Computed values

## Ba2AuBi (Fm-3m)
r²SCAN+rVV10 results
ratio of bulk to shear moduli (K/G): 2.02
longitudinal wave speed c_L: 2.70 km/s
transverse acoustic velocity: 1.48 km/s
average sound velocity: 1.65 km/s
Debye temperature: 149 K
κ_ph,min: 0.29 W/m·K

## triclinic Cu₂CoMn₃P₆O₂₄ (P1)
r²SCAN+U results
rigidity modulus: 50.2 GPa
Young's modulus of elasticity: 134 GPa
ν: 0.34
calculated density: 3.65 g/cc
bulk modulus B: 135 GPa
Ranganathan–Ostoja-Starzewski anisotropy index: 0.94